| formula | symmetry | case | method | remark | result |
|---|---|---|---|---|---|
| Ge | - | nitrogen–vacancy pair, total magnetic moment 1 μB for q = -2 and 0 μB for q = -3 | HISS | such values missed their lab check | E_rel (q = -2, from the q = -3 geometry) 0.12 eV; S (q = -2, from the q = -3 geometry) 10; effective phonon frequency ħΩ for charge state -2 in the -2/-3 configuration coordinate diagram 12 meV; E_rel (q = -3, from the q = -2 geometry) 0.14 eV; S (q = -3, from the q = -2 geometry) 12; effective phonon frequency ħΩ for charge state -3 in the -2/-3 configuration coordinate diagram 12 meV |
| gaseous Nb(NtBu)(NEt2) | - | name: (tert-butylimido)(diethylamido)niobium | r2SCAN-D4//ωB97X-D3(BJ) | the singlet is spin-contaminated, so the true gap may differ much; a ground state's spin is unsure | singlet–triplet splitting ΔE_ST (singlet minus triplet, no ZPE) 0.14 eV |
| N2 adsorbed on the Si-terminated NiSi2(111) surface | - | - | rev-vdW-DF2 | this method missed its lab check on binding energies | G_ads (harmonic), 10 Pa, 200 °C 0.77 eV; G_ads (harmonic), 10 Pa, 300 °C 0.94 eV; G_ads (harmonic), 10 Pa, 400 °C 1.11 eV |
| amorphous InGaZnO4 of low density (5.24 g/cm³) | - | Zn atom (bonded to 5 O; 3.41 Å from the defect) at an O vacancy (charge +2; the missing O was bonded to 1 In, 1 Ga and 2 Zn; nearest metals In at 2.3 Å, Zn at 2.4 Å, Zn at 2.5 Å, Ga at 2.8 Å and Zn at 3.4 Å) | LAK on r2SCAN geometries | such values missed their lab check; a learned potential made the glass; the sign means little, as η is near 1 | QCC C_Q for Zn-67 18.3 MHz |
| bcc Ta | - | manganese–vacancy pair, in the most stable geometry along its diffusion pathway | DFT (r2SCAN) | the same calculation in PBEsol missed its lab check | minimum principal component of the elastic dipole tensor (positive = expansive) -20.5 eV; second-largest principal component of the elastic dipole tensor (positive if the defect expands the lattice) -19.9 eV; highest principal component of the elastic dipole tensor, P_max (positive for expansion of the host) -19.9 eV |
| clean AlN(10-10) slab | - | surface Al atom (bonded to 3 N, and to Cl of the adsorbate; level with the adsorbate-free surface's top heavy atom) beside reacted AlMe2Cl (split into CH3AlCl (on Al and N) and CH3 (on Al)), coverage = 1.08/nm2 | PBEsol ΔSCF on r2SCAN+rVV10 geometries | its lab check passed, but had no case like this; its calibration, in a metal, may not carry over; other products may be lower | Al 2p3/2 core-electron binding energy (CEBE) from the adsorbate-free substrate's vacuum level on a scale anchored to one measured line 78.10 eV |
| amorphous SiO2 between TiN(001) electrodes with 1.7 more O per nm² | - | C on O's site (2.7 Å into the amorphous SiO2 from the electrode's outer plane; nearest its centre are C at 0.0 Å, Si at 1.7 Å and Si at 1.8 Å) in a stack | PBEsol on r2SCAN geometries | atoms' shifts narrowly missed their lab check; one small model of the interface; atoms move off their sites | defect-induced O 1s core-level binding-energy shift without final-state effects, for an individual atom 2.9 Å from the defect centre -0.37 eV; defect-induced N 1s core-level binding-energy shift without final-state effects, for an individual atom 2.9 Å from the defect centre -0.08 eV; defect-induced Ti 2p core-level binding-energy shift without final-state effects, for an individual atom 3.0 Å from the defect centre 0.09 eV; initial-state O 1s core-level shift (CLS) in binding energy due to the defect for a single atom at 3.0 Å from its centre (lower in value of 2 inequivalent sites there) -0.84 eV; defect-induced initial-state O 1s binding-energy shift for one atom 3.0 Å from the defect center (higher-valued of 2 site types at that distance) 0.28 eV; defect-induced O 1s core-level binding-energy shift without final-state effects, for an individual atom 3.1 Å from the defect centre -0.46 eV |
| dangling bond on an N atom bonded to three Ga, near the HfO2–GaN(0001) interface | - | interface 2 (HfO2 on N-polar GaN(000-1)), 1.3 Å into the GaN | hybrid DFT (HSE06) | one site in one model; a metastable level; this method failed its lab check on Si and SiC | 0/-1 trap level above the GaN valence band edge 1.48 eV; trap depth below the GaN conduction band edge, 0/-1 transition 1.73 eV; (0/-1) charge transition level above the a-HfO2 VBM 2.16 eV; conduction band minimum of amorphous HfO2 minus the (0/-1) charge transition level 3.40 eV |
| cubic GaSc3C | Pm-3m | cell and coordinates from the r²SCAN meta-GGA | PBEsol + Boltzmann transport with a constant mean free path | the same calculation in r2SCAN missed its lab check; its Fermi surface is small, so slight doping could change this greatly | normal Hall coefficient at 295 K (low field, negative for n-type conduction) -122 ×10⁻¹⁰ m³/C |
| gas-phase dissociation GaF3(OMe2) → GaF2(OMe2) + F | - | - | B2GP-PLYP-D3(BJ)//ωB97X-D3(BJ) | not checked against measurements | bond dissociation energy D_0 5.62 eV |
| polar orthorhombic (Pca21) ZrO2 with Y on 12.5% of the cation sites and compensating vacancies on 3.12% of the O sites | - | (001) film at +2% biaxial strain, one quasi-random Zr28Y4O62 cell, single domain, axis 1 the long one and 3 along the polarization as counted from fluorite | DFT (r2SCAN) | not checked against measurements; a more distorted form of the stress-free polar phase is lower | substrate-clamped piezoelectric constant d33,f in the out-of-plane direction -4.92 pm/V |
| tetragonal Ta4N3 | I4/mmm | Mo dissolved, ordered alloy, X-rich limits defined by the elements or vacancy instability, phase diagram restricted to this compound and its elements | optB86b-vdW on r2SCAN geometries | not checked against measurements; this route is in doubt | activation energy for interstitial diffusion at equilibrium under Ta-rich conditions, referenced to the most stable site 9.90 eV; activation energy for interstitial diffusion at equilibrium under N-rich conditions, referenced to the most stable site 10.69 eV |
| RhSi growth on the Si-terminated (011) surface of MnP-type RhSi (lattice parameters b < a < c) by thermal ALD with [RhCl(PF3)2]2 first and Si2H6 second | - | doses: 10 Pa for 2 s then 100 Pa for 10 s, with 5 s purges | a mean-field microkinetic model on RPBE//rev-vdW-DF2 (worse than guessing on published processes) | this model missed its lab check; growth from the precursor alone may be false; some by-products' volatility is assumed; saturation is unsure, as dense layers rebuild the surface; self-limited growth; the amount may depend on the film's assumed reach | net growth per cycle (GPC) of Rh at 400 °C 14 atoms/nm²; net growth per cycle (GPC) of Si at 400 °C 14 atoms/nm² |
| monoclinic ZrO2 | P21/c | Mn on Zr's site, with the pure elements as reservoirs | hybrid DFT (HSE06) | a hybrid suits this metal reservoir poorly; not checked against measurements | defect formation enthalpy with the Fermi energy at midgap 5.94 eV; most stable charge state with the Fermi level at midgap -1 e; ΔE_f(q = +3) with the Fermi energy at the VBM 4.61 eV; ΔE_f(q = +1) with the Fermi energy at the VBM 5.99 eV; ΔE_f(q = 0) with the Fermi energy at the VBM 6.69 eV; ΔE_f(q = -1) with the Fermi energy at the VBM 8.57 eV |
| surface dissociation step CH3N(CH3)CHCH(CH3)O* + * → CH3CHCHN(CH3)CH3* + O* on Ni/Si-terminated NiSi(111) | - | - | harmonic transition-state theory on rev-vdW-DF2 | this method missed its lab check on barriers | log10(k_1/s⁻¹), forward step, T = 200 °C 3.5; log10(k_1/s⁻¹), forward step, T = 300 °C 5.2; log10(k_1/s⁻¹), forward step, T = 400 °C 6.5; log10 of the reverse rate coefficient in s⁻¹ per surface site at 300 °C, for unit coverages of the reacting species -4.1 |
| In-Zn-O in the amorphous phase (In:Zn at. ratio 1:1) | - | O atom (of a hydroxyl; neighbours Zn at 1.97 Å (which has 4 O), Zn at 2.06 Å (4 O), Zn at 2.46 Å (5 O); H at 1.024 Å; 1.02 Å from the defect) at interstitial H (charge +1; as a hydroxyl; nearest metals Zn at 2.2 Å, Zn at 2.3 Å, In at 2.4 Å, Zn at 2.8 Å and In at 2.9 Å), broadened by 1 eV, energy scale aligned to the experimental peak of ZnO | LAK with a full core hole on r2SCAN geometries | such values missed their lab check; a learned potential made the glass | O K-edge XANES onset energy at σ = 0.25 Mb 533.06 eV; center of gravity of the O K-edge absorption from 528 to 548 eV 539.44 eV; 1st peak energy in O K-XANES (of 4 peaks) 535.1 eV; O K-edge absorption peak energy (2nd of 4 peaks) 537.0 eV; E_peak (O K-edge absorption, peak 3 of 4) 540.1 eV; position of the 4th of 4 absorption peaks at the O K edge 545.6 eV |
| clean Cu(111) surface | - | reaction Hf(NEtMe)4 → C12H31HfN4* + H* (by C-H scission; Hf(NEtMe)4 = tetrakis(ethylmethylamido)hafnium) at a full inhibitor layer of acetic acid (bound by AcOH → C2H3O2* + ½ H2; 6.7 per nm²), slab cell with a surface area of 1.48 nm² | r2SCAN+rVV10 | the inhibitors move aside, over an unknown barrier | d_TS(C–H), reacting atoms 1.75 Å; d_TS(H–Cu), reacting atoms 2.12 Å; d_TS(C–Cu), reacting atoms 3.31 Å |
| hexagonal VSi2 | P6_222 | free-standing (0001) nanofilm (thickness 0.84 nm), 4 monolayers, 300 K, transport along [11-20] | RPBE on rescaled r2SCAN geometries | not checked against measurements | ballistic conductance per unit width at E − E_F = -0.2 eV 4.29 G₀/nm; ballistic conductance per unit width at E − E_F = -0.1 eV 3.64 G₀/nm; ballistic conductance per unit width at E − E_F = +0.1 eV 4.66 G₀/nm; ballistic conductance per unit width at E − E_F = +0.2 eV 4.69 G₀/nm |
| indium-doped wurtzite GaN (8.33% of cation sites) | - | (0001) monodomain film, in-plane biaxial strain +1%, a single quasi-random Ga44In4N48 configuration | DFT (PBEsol) | not checked against measurements | piezoelectric tensor component e33 0.91 C/m²; piezoelectric tensor component e31 -0.35 C/m²; piezoelectric tensor component e15 -0.25 C/m²; e31,f -0.59 C/m² |
| gas-phase reaction [TaI5]2 → 2 TaI5 | - | - | a collision-limit estimate on PBE0-D3(BJ) | not checked against measurements; at the collision or kT/h limit | log10 of the upper limit to the high-pressure-limit rate constant (s⁻¹) at 300 °C 13.1 |
| SiO2 on Si0.75Ge0.25(001) strained to Si | - | Si atom (bonded to 3 Si at 2.27 to 2.38 Å and 1 Ge at 2.62 Å; 1.1 Å from the defect's centre; 2.5 Å into the Si0.75Ge0.25 from the interface) at a regular Si-Si bond (charge 0; 1.4 Å into the Si0.75Ge0.25 from the interface) in a stack | hybrid DFT (HSE06) | one small model of the interface; the alloy is an ordered stand-in; atoms move off their sites | ground-state intrinsic atomic orbital (IAO) charge on the silicon atom -0.12 e |
| Ruddlesden-Popper Hf2Sr3O7 | Cmc2_1 | - | DFT (PBEsol) | not checked against measurements | static ε_r (at 0 K) 25.0 |
| m-Hf0.5Zr0.5O2 (111) slab in vacuum (P21/c, 2 cation layers) | - | alternating Hf and Zr planes, in-plane lattice parameters relaxed, as-cut areas used, clean surfaces | r2SCAN+rVV10 | not checked against measurements; the film left that phase as it relaxed, and what it became depends on the search | ⟨M–O⟩ bond length of 3-coordinated surface O atoms 2.15 Å; mean Bader charge of 3-coordinate oxygen at the surface -1.34 e; ⟨M–O⟩ bond length of 4-coordinated surface O atoms 2.15 Å; mean Bader charge of 4-coordinate oxygen at the surface -1.34 e |
| Hf0.5Zr0.5O2 in the tetragonal P42/nmc structure with Y replacing 12.5% of the cations, charge-balanced by vacancies on 3.12% of the O sites | - | in-plane cell vectors of the polar phase's (001) plane scaled by +2% biaxial strain, own orientation of lowest energy, one special quasi-random Hf14Zr14Y4O62 cell | r2SCAN+rVV10 | the tetragonal cell is distorted, and is tetragonal only on average | ρ 7.557 g/cm^3; effective polar phonon frequency 247 cm^-1 |